Nd2PdO4 (I4/mmm): calculated and measured properties

Lattice constant a: calculated: DFT-PBEsol 3.977 Å | measured: 4.002 Å (X-ray powder diffraction)
Density: calculated: DFT-r2SCAN 7.68 g/cm³; DFT-PBEsol 8.198 g/cm³; DFT-PBE 7.566 g/cm³ | measured: 7.654 g/cm³ (X-ray density, X-ray powder diffraction)
Lattice constant c: calculated: DFT-PBEsol 11.75 Å | measured: 12.44 Å (X-ray powder diffraction)